Calculated properties

When Sr (P63/mmc) is measured, a = 4.32, c = 7.06 Å (hcp, higher-temperature allotrope).
Task: estimate the r²SCAN result for hexagonal close-packed Sr.
Answer: lattice constant a 4.306 Å and lattice constant c 7.115 Å

Task: estimate the r2SCAN+rVV10 result for polar o-Hf0.5Zr0.5O2 co-doped on the cation sublattice with Lu (3.12%) and Ta (3.12%) (stress-free, Hf15Zr15LuTaO64 SQS supercell, one configuration) (remark: not checked against measurements).
Answer: a 5.251 Å, lattice constant b 5.041 Å and c 5.065 Å

Q: What does r2SCAN+rVV10 give for Pca2₁ Hf0.5Zr0.5O2 with 6.25% Al on cation sites, compensated by vacancies on 1.56% of O sites ((111) film, in-plane biaxial strain -2%, a single quasi-random Hf15Zr15Al2O63 configuration) (remark: not checked against measurements; the polar phase is strongly distorted)?
A: The a is 5.217 Å, the lattice constant b is 5.025 Å and the c is 5.044 Å.

Q: What does r2SCAN+rVV10 give for planar-constrained hexagonal h-Al0.75Sc0.25N with 16.7% of the cations replaced by La (in-plane cell vectors of the wurtzite phase's (0001) plane scaled by +2% biaxial strain, one special quasi-random Al28Sc12La8N48 cell) (remark: not checked against measurements)?
A: The a is 3.431 Å and the c is 4.749 Å.

Task: estimate the RPBE result for CaGe2Ni2 in I4/mmm, tetragonal.
Answer: lattice constant a 4.1449 Å and lattice constant c 10.1247 Å

Q: What does r2SCAN+rVV10 give for Pca21-phase HfO2 doped with 6.25% Gd and 6.25% Sc (cation-site basis) and containing 3.12% compensating O vacancies (O-site basis) (stress-free, Hf28Gd2Sc2O62 SQS supercell, one configuration) (remark: not checked against measurements)?
A: The a is 5.238 Å, the lattice constant b is 5.036 Å and the c is 5.090 Å.

Q: What does GGA-PBEsol give for wurtzite AlN with In on 8.33% of the cation sites, with the dopants filling adjacent basal planes in turn (stress-free, Al44In4N48 cell) (remark: not checked against measurements)?
A: The a is 3.145 Å and the c is 5.055 Å.

Q: What does DFT-LDA give for a (111) superlattice of perovskite SrTiO3 and LaScO3 (2 and 2 cation planes in turn, stress-free, space group P1, pseudocubic axes a ≤ b ≤ c) (remark: not checked against measurements)?
A: The lattice constant a is 3.919 Å, the lattice parameter b is 3.927 Å, the lattice constant c is 3.932 Å, the volume per formula unit is 60.51 Å³ and the ⟨B–X–B⟩ angle (B = octahedral cation, X = bridging anion) is 157.0 °.